Computed values

r2SCAN meta-GGA run on LaGeSe3 in P21/c finished: magnetic moment per atom = 0.00 μ_B/atom
r2SCAN meta-GGA run on W2FeB2 in Immm (remark: the magnetic order is undecided) finished: largest atomic magnetic moment = 1.61 μ_B, saturation magnetic polarisation J_s = 0.00 T, magnitude of the spin polarization at the Fermi level = 0.00 %, E(lowest non-FM order) − E(FM) = -2 meV per magnetic atom